Computed values

With r²SCAN+rVV10, we obtain for a Fe_{Si} center in X1-La2SiO5 (on 1 of 4 sublattice sites) (remark: doubtful: it includes the strain energy of another functional's geometry) a ΔE_sub of 5.77 eV.
With vdW-DF3-opt1, we obtain for a Hg_{Ag} center in AgCN4H4 in P-1 (on 1 of 4 sublattice sites) (remark: doubtful: it includes the strain energy of another functional's geometry) a ΔE_sub of 0.76 eV.
Calculations on a Sn_{Al} center in Au5Al2 in P-1 (on 1 of 8 sublattice sites) with vdW-DF (remark: doubtful: it includes the strain energy of another functional's geometry) yield a ΔE_sub of 1.14 eV.
With r²SCAN+D3(BJ), we obtain for an In_{Ge} center in BeAg2GeS4 in I-4 (on 1 of 4 sublattice sites) (remark: doubtful: it includes the strain energy of another functional's geometry) a ΔE_sub of 0.23 eV.
With PBEsol, we obtain for Al substituting for Ti in B11 TiAu in P4/nmm (1 in 16) a ΔE_sub of 0.20 eV.
Calculations on W substituting for Mo in Ti6MoFe in I4/mmm (1 in 4) with r²SCAN+SOC (remark: doubtful: it includes the strain energy of another functional's geometry) yield a ΔE_sub of 0.54 eV.
Calculations on a Pt_{Sn} center in chalcopyrite ZnSnAs2 (on 1 of 8 sublattice sites) with MACE-MPA-0 (machine-learned potential) yield a ΔE_sub of 0.57 eV.
Calculations on a C_{Se} center in 2Ha-TaSe2 (on 1 of 16 sublattice sites) with r²SCAN+D3(BJ) yield a ΔE_sub of 2.43 eV.
With WC, we obtain for a Hg_{Ag} center in YAgS2 in P2/m (on 1 of 8 sublattice sites) (remark: doubtful: it includes the strain energy of another functional's geometry) a ΔE_sub of 0.79 eV.
Calculations on a Pt_{Pd} center (next to 4 Cu, 5 Pd and 3 Y) in Y2Pd5Cu5 in Pmmm (on 1 of 10 sublattice sites) with PET-OMat-S (machine-learned potential) yield a ΔE_sub of -0.29 eV.
Calculations on a Ca_{V} center in A15 V3Ge (on 1 of 24 sublattice sites) with r2SCAN yield a ΔE_sub of 3.35 eV.
With r2SCAN, we obtain for Sb substituting for Si in Zr2Si in I4/mcm (1 in 8) a ΔE_sub of 0.49 eV.
With optB88-vdW, we obtain for C substituting for B in Sc2Rh5CuB2 in P4/mbm (1 in 8) (remark: doubtful: it includes the strain energy of another functional's geometry) a ΔE_sub of 1.64 eV.
Calculations on a Mn_{Ni} center (site 1 of 4) in ordered TiNiGe0.75Si1.25 in Pm (on 1 of 8 sublattice sites) with vdW-DF2 (remark: doubtful: it includes the strain energy of another functional's geometry) yield a ΔE_sub of 0.52 eV.
Calculations on a Co_{Cu} center (5-fold site) in La2PdCu3Zn4 in P-4m2 (on 1 of 12 sublattice sites) with PET-OMat-S (machine-learned potential) yield a ΔE_sub of 0.37 eV.
Calculations on a Fe_{Pt} center (next to 8 Nb and 4 Pt) in Nb2Pt3 in C2/m (on 1 of 21 sublattice sites) with SevenNet-0 (machine-learned potential) yield a ΔE_sub of 1.59 eV.
With r2SCAN, we obtain for a Se_{S} center in 1T-TiS2 in P-3m1 (on 1 of 18 sublattice sites) (remark: doubtful: it includes the strain energy of another functional's geometry) a ΔE_sub of 0.32 eV.
Calculations on In substituting for Al in rhombohedral LaAlO3 in R-3c (1 in 8) with r2SCAN (remark: doubtful) yield a ΔE_sub of 5.20 eV.
With HSE06, we obtain for Co substituting for Mn (site 2 of 2) in alpha-MnMoO4 in C2/m (1 in 4) (remark: not the ground state; doubtful: it includes the strain energy of another functional's geometry) a ΔE_sub of 1.19 eV.
With LDA, we obtain for Al substituting for Si (site 1 of 10) in SnSi5 in P3m1 (1 in 30) (remark: doubtful: it includes the strain energy of another functional's geometry) a ΔE_sub of 0.20 eV.
Calculations on a P_{Te} center (next to 2 Bi, 3 In and 1 Sb) in In2BiSbTe4 in P2/m (on 1 of 16 sublattice sites) with r²SCAN+D3(BJ) (remark: doubtful: it includes the strain energy of another functional's geometry) yield a ΔE_sub of 0.47 eV.
With PBEsol, we obtain for Al substituting for Sn (site 1 of 3) in Sn3Si5 in Pm (1 in 12) (remark: doubtful) a ΔE_sub of 0.21 eV.
Calculations on Al substituting for Sn (4-fold site) in Pt2AgSn4 in R-3m (1 in 16) with SevenNet-l3i5 (machine-learned potential) yield a ΔE_sub of -0.57 eV.
Calculations on Ta substituting for Mo (site 2 of 2) in K2Mo3As3 in P-6m2 (1 in 12) with r²SCAN+SOC (remark: doubtful: it includes the strain energy of another functional's geometry) yield a ΔE_sub of -0.08 eV.